compound & symmetry & functional & result \\
\hline
KMn2FeO6 & C2/m, monoclinic & r2SCAN+U & area-averaged γ of the equilibrium crystal shape (ECS) 0.67 J m⁻²; percentage of total facet area from the dominant form in the equilibrium morphology 45 %; equilibrium morphology flatness 2.21; degree of elongation of the equilibrium particle shape 1.01; sphericity of the Wulff shape 0.81; formation energy of a 5 nm nanoparticle -1.802 eV per atom \\
Ta5Ni21Pt5Te10 & I4, tetragonal & r2SCAN & area-averaged γ of the equilibrium crystal shape (ECS) 0.33 J m⁻²; percentage of total facet area from the dominant form in the equilibrium morphology 84 %; equilibrium morphology flatness 9.14; degree of elongation of the equilibrium particle shape 1; sphericity of the Wulff shape 0.46 \\